At the DD-PBE0 on HSE06 geometries level, C on B's site next to C on N's site in h-BN (P63/mmc) (at the measured lattice, charge +1, spin 1/2, about C2v symmetry, nucleus: N with 3 B at 1.43 to 1.46 Å, 4.28 Å from the atom with the most spin) shows an a$_{iso}$(¹⁴N) of 1.17 MHz, an axial part b of the ¹⁴N hyperfine interaction (A∥ = a$_{iso}$ + 2b) of 1.35 MHz, a ¹⁴N quadrupole coupling constant e²qQ/h of 0.19 MHz and an integrated spin magnetization in the atom's Voronoi volume of 0.025 electrons.